DFT results

Compound	Space group	System	Theory	Result	expt.
MnCo6Al5	Cmmm	-	DFT-r2SCAN	density 6.60 g/cm³; energy above competing phases 17 meV/atom; cohesive energy 4.58 eV/atom; states at Fermi level 0.37 per eV per atom	-
CaCd<sub>7</sub>Zn<sub>8</sub>Te<sub>12</sub>Se<sub>4</sub>	#1	no spin	HSEsol	density 5.59 g/cm³	-
strontium niobium nitride Sr<sub>2</sub>NbN<sub>3</sub>	#15	-	DFT-r2SCAN	density 4.85 g/cm³; energy above competing phases -203 meV/atom; cohesive energy 5.36 eV/atom	-
Hf<sub>3</sub>Zn<sub>11</sub> intermetallic	#65	-	DFT-r2SCAN	density 9.48 g/cm³; energy above competing phases 37 meV/atom; cohesive energy 2.71 eV/atom; states at Fermi level 0.44 per eV per atom	-
MnP-type PtGe	#62	-	r2SCAN+rVV10	density 13.71 g/cm³; energy above competing phases -36 meV/atom; cohesive energy 5.57 eV/atom; states at Fermi level 0.23 per eV per atom	-
α-Cu<sub>3</sub>V<sub>2</sub>O<sub>8</sub>	-	-	r2SCAN+U+rVV10	density 4.61 g/cm³; energy above competing phases 11 meV/atom	density 4.5 g/cm³ (mcbirneyite, calculated from X-ray cell)
Tl<sub>2</sub>Se<sub>2</sub>S	#14	-	r2SCAN+rVV10	density 6.88 g/cm³; energy above competing phases 96 meV/atom; cohesive energy 2.84 eV/atom	-
indium aluminum oxide InAlO<sub>3</sub>	#148	-	DFT-r2SCAN	density 6.00 g/cm³; energy above competing phases 60 meV/atom; cohesive energy 5.42 eV/atom	-
Na2SrAl4Si4O16	Iba2	-	DFT-r2SCAN	density 2.91 g/cm³; energy above competing phases -8 meV/atom; cohesive energy 6.18 eV/atom	density 2.95 g/cm³ (stronalsite, minor Ba present, specific gravity)
Ca3Au3In	Pnma	-	DFT-r2SCAN	density 8.03 g/cm³; energy above competing phases -6 meV/atom; cohesive energy 3.52 eV/atom; states at Fermi level 0.43 per eV per atom	-
LaPd<sub>2</sub>Pt<sub>3</sub> intermetallic	#191	-	DFT-r2SCAN	density 14.02 g/cm³; energy above competing phases -10 meV/atom; cohesive energy 5.64 eV/atom; states at Fermi level 0.74 per eV per atom	-
neptunium zinc germanide NpZnGe<sub>2</sub>	#123	-	DFT-r2SCAN	density 9.70 g/cm³; energy above competing phases 56 meV/atom; cohesive energy 3.75 eV/atom; states at Fermi level 0.52 per eV per atom	-
monazite-type NdAsO<sub>4</sub>	-	-	DFT-r2SCAN	density 5.89 g/cm³; energy above competing phases 8 meV/atom	-
ZrMn<sub>4</sub>Al<sub>8</sub> intermetallic	#139	-	DFT-r2SCAN	density 4.51 g/cm³; energy above competing phases 33 meV/atom; cohesive energy 3.99 eV/atom; states at Fermi level 0.48 per eV per atom	-
Sc<sub>3</sub>Ir<sub>2</sub>Cu intermetallic	#164	-	DFT-r2SCAN	density 9.68 g/cm³; energy above competing phases -6 meV/atom; cohesive energy 5.91 eV/atom; states at Fermi level 0.52 per eV per atom	-
Sr<sub>8</sub>Cr<sub>7</sub>O<sub>28</sub>(SeO<sub>4</sub>)	#1	-	DFT-r2SCAN	density 3.99 g/cm³; energy above competing phases 0 meV/atom; cohesive energy 5.22 eV/atom	-